Calculated properties

PBE gives an atomically thin sheet of ordered W₀.₅Mo₀.₅Se₂ an E_vac − E_VBM of 5.24 eV. LAK predicts that ordered Hf₀.₅Zr₀.₅N [C2/m] (R-3m order) (remark: doubtful: it includes the strain energy of another functional's geometry) has a relative energy vs. C2 ordering of -8.445 meV per atom.